{"formula": "the reaction BHN(C(CH3)(NCH3))(CH3)* → Me-amd* + BH* on Ni(111)", "case": "Me-amd: N,N'-dimethylacetamidinate", "xc": "optB88-vdW//rev-vdW-DF2", "remark": "the same calculation in rev-vdW-DF2 missed its lab check", "E_a from the adsorbed reactant [eV]": 0.83}
{"formula": "[Zn(NH3)3(H2O)3]²⁺ = [Zn(NH3)3(OH)]⁺ + 2 H2O + H⁺ (aqueous)", "xc": "PBE0-D3(BJ)/SMD//B3LYP-D4 with 12 explicit outer waters", "remark": "the same calculation in ωB97M-V/SMD missed its lab check; the method's mean absolute error on like measurements is 2.2 log units", "ionisation constant pKa at 25 °C": 4.2}
{"formula": "gas-phase reaction BH2(iPr) → BH3 + propene", "xc": "transition-state theory on ωB97M-V//PBE0-D3(BJ)", "remark": "not checked against measurements; the saddle lies below the separated products", "log10 of the HPL rate constant k∞ in s⁻¹ at 200 °C": 3.7, "log10 of the HPL rate constant k∞ in s⁻¹ at 300 °C": 5.9, "log10 of the HPL rate constant k∞ in s⁻¹ at 400 °C": 7.0}
{"formula": "low-density non-crystalline InGaZnO4 (mass density 4.75 g/cm³)", "case": "O atom (bonded to 2 Ga and 1 Zn; 3.90 Å from the defect) at interstitial H (charge -1; as H on metal; nearest metals Zn at 1.6 Å, In at 2.1 Å, Zn at 2.1 Å, Ga at 3.0 Å and In at 3.2 Å)", "xc": "HSE06 on r2SCAN geometries", "remark": "such values missed their lab check; a learned potential made the glass; usually not the lowest form at this charge", "¹⁷O quadrupolar coupling constant C_Q [MHz]": 5.03}
{"formula": "antiparallel bilayer of SnSe2 on ZrSe2 midway between AbC AcB and AbC BaC stacking", "case": "stacking order: bottom → top, anions: uppercase, in-plane lattices: strained to match", "xc": "LDA", "remark": "not checked against measurements", "relative stacking energy (AbC AcB set to zero) [meV per unit cell]": 27.27, "vertical distance between the nearest atomic planes of adjacent layers [Å]": 2.975, "electrostatic potential difference (vacuum above minus vacuum below) [mV]": 48.8}
{"formula": "reaction Ru(EtCp)(dmpd)* → Ru(dmpd)* + (EtCp)* on Ru(0001) precovered with 0.6 (EtCp) per nm²", "case": "1.59 nm² cell, dmpd: 2,4-dimethylpentadienyl", "xc": "harmonic transition-state theory on r2SCAN+rVV10//rev-vdW-DF2", "remark": "the same calculation in rev-vdW-DF2 missed its lab check on clean surfaces' barriers; DFT didn't follow the whole path; the saddle is mainly another motion than the bond's breaking; may be too fast, as any rise to the separated fragments isn't counted", "200 °C forward rate constant, log10(k/s⁻¹)": 2.4, "300 °C forward rate constant, log10(k/s⁻¹)": 4.3, "400 °C forward rate constant, log10(k/s⁻¹)": 5.6}
{"formula": "gas-phase ion-pair process e⁻ + Ti(NCO)4 → Ti(NCO)3⁺ + NCO⁻ + e⁻", "xc": "ωB97M-V//ωB97X-D3(BJ)", "remark": "not checked against measurements", "thermochemical threshold E_th(0 K) [eV]": 8.85}
{"formula": "O-covered PdSi(010) (MnP structure type), 8.0 O atoms nm⁻², random deposition followed by annealing", "case": "sample-averaged (N = 2), 137 Å² surface area per cell", "xc": "r2SCAN + Boltzmann transport", "remark": "this method missed its lab check on pure metals", "1 - p (0 for a specular surface)": 0.886, "dρ/d(1/t) per surface in the thick-film limit, averaged over transport directions [μΩ cm nm]": 20.37, "resistivity size-effect coefficient per surface, Δρ × t, thick-film limit, transport along [100] [μΩ cm nm]": 15.07, "resistivity size-effect coefficient per surface, Δρ × t, thick-film limit, transport along [001] [μΩ cm nm]": 25.68}
{"formula": "amorphous In-Ga-Zn-O (In:Ga:Zn = 1:1:2)", "case": "Ga atom (bonded to 4 O; 3.13 Å from the defect) at interstitial H (charge -1; as H on metal; nearest metals Zn at 1.7 Å, In at 1.9 Å, Zn at 2.3 Å, Zn at 2.9 Å and Ga at 3.1 Å)", "xc": "HSE06 on r2SCAN geometries", "remark": "such values missed their lab check; a learned potential made the glass; usually not the lowest form at this charge; includes a lasting rearrangement of the glass", "⁷¹Ga quadrupole coupling constant (C_Q) [MHz]": 16.9}
{"formula": "gas-phase dissociative electron attachment e⁻ + InH2(NHtBu) → InH(NHtBu)⁻ + H", "xc": "ωB97M-V//ωB97X-D3(BJ)", "remark": "not checked against measurements", "thermochemical threshold E_th(0 K) [eV]": 1.47}
{"formula": "reaction of the HF2⁻ ion with Ge(SiH3)F2-H (a cluster model of SiGe) in water that breaks the Ge-H bond", "case": "associative attack at 1 molar etchant, with 3 more water molecules included explicitly", "xc": "r2SCAN-D4/SMD//B3LYP-D4", "remark": "this method missed its lab check", "free energy of the pre-reaction complex with respect to the isolated reactants at 25 °C [kJ mol⁻¹]": 11.8, "relative Gibbs energy of intermediate 1 (adduct, 25 °C, separated reactants = 0) [kJ mol⁻¹]": 2.1, "Gibbs free energy of the second intermediate (adduct) relative to the separated reactants at 25 °C [kJ mol⁻¹]": 45.3, "Gibbs energy of the third transition state relative to the separated reactants (Ge-H breaks and H transfer, 25 °C) [kJ/mol]": 72.0, "G(product complex) − G(separated reactants) at 25 °C [kJ mol⁻¹]": -32.9}
{"formula": "Sc-substituted anatase TiO2 with 2 Sc on the Ti sublattice and 1 vacancy on the O sublattice per 8 f.u.", "case": "most favorable arrangement found, P1 symmetry, no external stress, a ≤ b in the ideal anatase frame", "xc": "r2SCAN+rVV10", "remark": "not checked against measurements; the anatase cell is probably only metastable; the anatase cell is partly reconstructed", "lattice parameter along the a axis [Å]": 3.406, "b lattice parameter [Å]": 3.649, "lattice constant c [Å]": 10.757, "formula unit volume V_fu [Å³]": 32.18, "largest deviation of α, β or γ from 90° [deg]": 14.7}
{"formula": "cubic silicon", "sg": "Fd-3m, no. 227", "case": "nickel replacing silicon at the Shockley partial of 90° character, Burgers vector 1/6⟨112⟩, line along ⟨110⟩, glide plane (111), core structure: glide set, with the double-period reconstruction, one defect per 15.4 Å of line", "xc": "HSE06 on r2SCAN geometries", "remark": "the same calculation in r2SCAN missed its lab check", "dislocation binding energy for a Fermi level 0.09 eV above the valence band maximum, positive if attractive [eV]": 1.27, "dislocation binding energy for a Fermi level 0.97 eV above the valence band maximum, positive if attractive [eV]": 1.30}
{"formula": "isolated slab with 6 metal-atom layers built from bulk ferroelectric Pca21 ZrO2 in the (100) orientation", "case": "bulk P along [001], 1 surface oxygen per face per 26 Å² cell replaced, each by 2 chlorine atoms", "xc": "r2SCAN+rVV10", "remark": "not checked against measurements", "surface stress component parallel to the 5.06 Å lattice vector (positive = tensile) [N/m]": -2.59, "surface stress ⊥ 5.06 Å cell edge (+ tensile, − compressive) [N/m]": -4.67, "shear surface stress abs(f_12) (axis 1 along the 5.06 Å lattice vector) [N/m]": 1.85}
{"formula": "baddeleyite-type hafnium oxide", "case": "substitutional Co impurity at the Hf site (CoHf), charge +1, spin 1, about C1 symmetry, nucleus: O with 1 Co at 1.89 Å and 3 Hf at 2.18 to 2.30 Å, 1.89 Å from the atom with the most spin", "xc": "HSE06", "remark": "a lower, rearranged state exists; the ground state is unsure", "Fermi contact hyperfine coupling a_iso of ¹⁷O [MHz]": 4.35, "uniaxial hyperfine constant b of the oxygen-17 nucleus (A∥ = a + 2b) [MHz]": 6.67, "electric quadrupole interaction constant eQV_zz/h of O-17 [MHz]": -6.86, "EFG asymmetry (V_xx − V_yy)/V_zz": 0.13, "∫(ρ↑ − ρ↓) dV over the atom's Voronoi cell [electrons]": -0.081, "integrated s spin density inside the atomic PAW sphere [electrons]": -0.002}
{"formula": "bond-breaking step CHCHC* → CCHC* + hydrogen adatom on rhodium (111) with a preadsorbed CH3C density of 4.0 nm⁻²", "case": "A = 1.01 nm²", "xc": "harmonic transition-state theory on RPBE//rev-vdW-DF2", "200 °C forward rate constant, log10(k/s⁻¹)": 7.3, "300 °C forward rate constant, log10(k/s⁻¹)": 8.3, "400 °C forward rate constant, log10(k/s⁻¹)": 9.1, "lg(k_rev/s⁻¹) at 300 °C, site-normalised, unit coverages": 8.5}
{"formula": "a free-standing (-111) film of 6 cation layers cut from monoclinic (P21/c) HfO2", "case": "bare, doped with 2 Dy for Hf and 1 O vacancy per 44 Å² cell, dopants in the second cation layer", "xc": "r2SCAN+rVV10", "remark": "not checked against measurements", "solution energy (taking up bixbyite Dy2O3 and giving off monoclinic HfO2) [eV per Dy]": 0.482, "ΔE_vac(doped) − ΔE_vac(undoped) with ΔE_vac taken as dopant-side face minus far face [eV]": -0.06}
{"formula": "SiO2 (amorphous, F coverage 4.1 nm⁻²)", "case": "etch step (*O)2SiF2 + HF(g) + NH3(g) → (*O)SiF3 + *OH + NH3(g) (HF breaking the Si-O back bond, with NH3 as the proton's relay), site: Si, initial bonds: F 1.56 Å, F 1.58 Å, O 1.60 Å, O 1.61 Å, bond broken: 1.61 Å, cell area: 1.45 nm²", "xc": "r2SCAN+rVV10", "remark": "one patch of a glass that a learned potential made; one site of one small amorphous model; the saddle covers only a later part of the step; the surface is metastable, as it has a lower form", "transition-state shift in the cell's outward dipole moment, referenced to the surface before the step [e Å]": 0.37}
{"formula": "clean (110) facet of Mo", "case": "MoCl5 adsorbed on a full inhibitor layer of methanesulfonic acid (bound by MeSO3H → CH3SO3* + ½ H2; 5.9 per nm²), less one molecule per cell,, cell footprint 1.54 nm², gas pressure set to 10 Pa", "xc": "transition-state theory on rev-vdW-DF2//r2SCAN+rVV10", "remark": "not checked against measurements; each molecule is taken to wait as the bound ion; the adsorbed precursor is ionized, so this holds only at about one per cell; the reference layer relaxed to a lower form; with estimated vibrations", "log10(θ) at adsorption-desorption equilibrium for the intact molecule, 400 °C, reactions ignored": 0.0}
{"formula": "third intermediate in the aqueous cleavage of the Si-N bond of Si(NH2)3-NHSiH3 (a cluster model of silicon nitride) by two HF", "case": "3 further explicit waters, etchant at 1 mol/L, its parts already together, associative path; at this point: adduct", "xc": "B3LYP-D4/C-PCM", "Si-N bond distance (bond to the leaving group) [Å]": 1.788}
{"formula": "CsCl-type LaTl", "sg": "Pm-3m", "case": "r2SCAN structure", "xc": "LAK", "G/A (ballistic) across (001) [×10¹⁵ S/m²]": 0.286, "G/A (ballistic) across (110) [×10¹⁵ S/m²]": 0.293, "G/A (ballistic) across (111) [×10¹⁵ S/m²]": 0.283}
{"formula": "the reaction Ta((CH3)3CNH)(NH)* → Ta((CH3)3CN)(NH)* + H* on N-terminated ε-TaN(10-11)", "xc": "rev-vdW-DF2", "remark": "this method missed its lab check", "E_a from the adsorbed reactant [eV]": 0.77}
{"formula": "tetragonal ordered Ge0.25Si0.75", "sg": "P-4m2, no. 115", "case": "substitutional Nb impurity at the Ge site (NbGe), ordered alloy", "xc": "r2SCAN with HSE06 band edges", "remark": "less sure for a partly filled d or f shell; a charge may not be stable; this method missed its lab check", "(0/+) thermodynamic transition level above the valence band edge [eV]": 0.32, "(0/+) thermodynamic transition level below the conduction band edge [eV]": 0.61, "(-/0) thermodynamic transition level above the valence band edge [eV]": 0.52, "(-/0) thermodynamic transition level below the conduction band edge [eV]": 0.40}
{"formula": "NH2/NH-terminated amorphous Si3N4 (4.3 NH2/nm², 4.3 NH/nm²)", "case": "reaction RuCpEt(CO)2 → Ru(C5H5)Et(CO)* + CO (RuCpEt(CO)2 = dicarbonyl(cyclopentadienyl)(ethyl)ruthenium) at a full inhibitor layer of acetic acid (bound by AcOH + NH2* → C2H3O2* + NH3; 4.3 per nm²), less one molecule per cell,, supercell area of 1.16 nm²", "xc": "r2SCAN+rVV10", "remark": "an unconfirmed saddle; one patch of a glass that a learned potential made; the slab has a lower form", "q_B(reacting N, TS) from Bader charge analysis [e]": -1.91, "q_B(reacting Ru, TS) from Bader charge analysis [e]": 0.81, "q_B(reacting C, TS) from Bader charge analysis [e]": 1.09}